| Compound | Functional | Remark | Result |
|---|---|---|---|
| a-Zr21.9Ba17.2O60.9 | r2SCAN+rVV10 | a learned potential made the glass | minimum thermal conductivity κ_min at 300 K from the Cahill model 0.72 W/(m K); Cahill–Pohl κ_min(T → ∞) 0.78 W/(m K); longitudinal acoustic velocity 4.54 km/s; transverse speed of sound 2.32 km/s |
| a-Zr21.3Ba12.4Ti3.7O62.5 | r2SCAN with HSE06's shift | a learned potential made the glass | calculated Eg (Tauc) 4.903 eV; RI at 633 nm 2.012 |